First-principles data

| crystal | case | theory | remark | E_seg at the most stable site (reference: most stable site in bulk Mo, negative = bound) [eV] |
|---|---|---|---|---|
| symmetric [1-10] tilt boundary Σ19 (116) with N solute in its core in body-centred cubic Mo | 1.63 solute atoms per nm² | RPBE | the same calculation in r2SCAN missed its lab check | -1.89 |